Computed values

According to HSE06 ΔSCF on r2SCAN geometries, an In atom (with a share of the trapped electrons; neighbours O at 2.08, 2.13, 2.20 and 2.24 Å; nearest metal Zn at 2.85 Å; 2.09 Å from the defect) at an O vacancy (charge 0; the missing O was bonded to 3 In; nearest metals In at 2.0 Å, In at 2.1 Å, In at 2.3 Å, In at 2.9 Å and Zn at 3.2 Å) in amorphous In-Ga-Zn-O (In:Ga:Zn = 10:1:1) (remark: not checked against measurements; a learned potential made the glass; it may ionize in a larger cell) has an In 3d chemical shift in binding energy, referenced to the average of all In sites in the defect-free film of -0.23 eV.
At the LAK ΔSCF on r2SCAN geometries level, an In atom (neighbours O at 2.05, 2.09, 2.12, 2.12 and 2.23 Å; nearest metal Zn at 2.97 Å) in non-crystalline InGaZnO<sub>4</sub> (defect-free, quenched sample 3) (remark: not checked against measurements; a learned potential made the glass) shows an In 3d chemical shift in binding energy, referenced to the average of all In sites in the defect-free film of -0.04 eV.
At the r2SCAN ΔSCF level, an In atom (neighbours O at 2.00, 2.05, 2.07 and 2.11 Å; nearest metal In at 3.16 Å; 2.55 Å from the defect) at interstitial H (charge +1; as a hydroxyl; nearest metals In at 2.6 Å, In at 2.7 Å, Ga at 2.8 Å, In at 2.8 Å and Ga at 2.9 Å) in non-crystalline In-Ga oxide of metal composition In:Ga = 1:1 (remark: not checked against measurements; a learned potential made the glass; without the cell's charged background, about 0.2 eV higher per unit of positive charge) shows an In 3d chemical shift in binding energy, referenced to the average of all In sites in the defect-free film of 0.19 eV.
According to HSE06 ΔSCF on r2SCAN geometries, an In atom (neighbours O at 2.06, 2.08, 2.08, 2.19 and 2.52 Å; nearest metal In at 3.01 Å; 2.3 Å from the defect) at an O vacancy (charge +2; the missing O was bonded to 1 In and 3 Zn; nearest metals Zn at 2.2 Å, In at 2.3 Å, Zn at 2.5 Å, Zn at 2.5 Å and Zn at 3.4 Å) in amorphous In-Ga-Zn-O (In:Ga:Zn = 3:1:2) (remark: not checked against measurements; a learned potential made the glass; without the cell's charged background, about 0.2 eV higher per unit of positive charge) has an In 3d chemical shift in binding energy, referenced to the average of all In sites in the defect-free film of 0.79 eV.
At the HSE06 ΔSCF on r2SCAN geometries level, an In atom (with a share of the trapped electrons; neighbours O at 2.09, 2.18, 2.25 and 2.35 Å; nearest metal In at 2.94 Å; 1.82 Å from the defect) at an O vacancy (charge 0; the missing O was bonded to 2 In and 1 Ga; nearest metals In at 1.6 Å, In at 1.8 Å, Ga at 2.8 Å, In at 3.2 Å and In at 3.9 Å) in amorphous In-Ga-Zn-O (In:Ga:Zn = 4:1:1) (remark: not checked against measurements; a learned potential made the glass; includes a lasting rearrangement of the glass) shows an In 3d chemical shift in binding energy, referenced to the average of all In sites in the defect-free film of -0.64 eV.
According to LAK ΔSCF on r2SCAN geometries, an In atom (neighbours O at 2.08, 2.11, 2.14, 2.16 and 2.24 Å; nearest metal In at 3.27 Å; 2.74 Å from the defect) at interstitial H (charge +1; as a hydroxyl; nearest metals In at 2.7 Å, In at 2.7 Å, In at 2.7 Å, In at 2.8 Å and In at 2.9 Å) in non-crystalline In<sub>2</sub>O<sub>3</sub> (remark: not checked against measurements; a learned potential made the glass; without the cell's charged background, about 0.2 eV higher per unit of positive charge) has an In 3d chemical shift in binding energy, referenced to the average of all In sites in the defect-free film of 0.34 eV.
At the LAK ΔSCF on r2SCAN geometries level, an In atom (neighbours O at 2.10, 2.12, 2.20, 2.21, 2.24 and 2.35 Å; nearest metal In at 3.14 Å; 2.74 Å from the defect) at interstitial H (charge +1; as a hydroxyl; nearest metals In at 2.5 Å, Ga at 2.7 Å, In at 2.7 Å, In at 2.9 Å and Ga at 2.9 Å) in amorphous In-Ga-Zn-O (In:Ga:Zn = 2:1:2) (remark: not checked against measurements; a learned potential made the glass; without the cell's charged background, about 0.2 eV higher per unit of positive charge) shows an In 3d chemical shift in binding energy, referenced to the average of all In sites in the defect-free film of 0.25 eV.
At the HSE06 ΔSCF on r2SCAN geometries level, an In atom (with a share of the trapped electrons; neighbours O at 2.14, 2.15, 2.21 and 2.41 Å; nearest metal Ga at 2.67 Å; 1.85 Å from the defect) at an O vacancy holding one H (charge -1; as H on metal; the missing O was bonded to 2 In and 1 Ga; nearest metals Ga at 1.6 Å, In at 1.9 Å, In at 2.3 Å, In at 3.2 Å and Zn at 3.3 Å) in amorphous In-Ga-Zn-O (In:Ga:Zn = 1:2:1) (remark: not checked against measurements; a learned potential made the glass; metals trap two of the electrons, and in HSE06 such forms are almost never as stable as charge +1; without the cell's charged background, about 0.2 eV higher per unit of positive charge) shows an In 3d chemical shift in binding energy, referenced to the average of all In sites in the defect-free film of -0.30 eV.